{"compound": "amorphous SiO2 (4.1 F nm⁻²)", "system": "etch step (*O)SiF3 + CF3(g) → *OCF3 + SiF3(g) (CF3• breaking the last Si-O back bond, from the O side; once the site has reacted with 1 HF), four-coordinate silicon site, initial bond distances 1.56, 1.56 and 1.57 Å to fluorine and 1.60 Å to oxygen, 1.45 nm² cell", "method": "r2SCAN+rVV10", "remark": "this method missed its lab check on barriers; one patch of a glass that a learned potential made; one site of one small amorphous model; semilocal DFT tends to lower or remove radicals' barriers; the surface is metastable, as it has a lower form", "activation barrier (from the adsorbed state) [eV]": 2.34, "transition-state energy (relative to the separated reactants) [eV]": 2.11, "reverse barrier (from the adsorbed products) [eV]": 0.48}